Computed values

Within r2SCAN molecular dynamics, the recoil ejection of SiF from the surface of bare buckled-dimer Si(100)-p(2×2) + F (3.4 nm⁻²) (single trajectory, recoil energy 8.549 eV, whole SiF group kicked along the outward surface normal, 3 Si–Si bonds to the surface, group's Si atom 1.52 Å below the topmost atom, 1.18 nm² cell, 0 K) is found to have a maximum restoring force on SiF of 4.67 eV/Å, a distance risen by the SiF when the restoring force peaks of 1.02 angstrom, an angle of departure from the surface normal as the recoiling SiF comes clear of 45 degrees, a parallel kinetic energy E∥ of SiF on clearing the surface of 0.37 eV, a kinetic energy of the SiF group about its centre of mass as it comes free of 0.03 eV and a slab kinetic energy at the moment of SiF escape of 0.82 eV.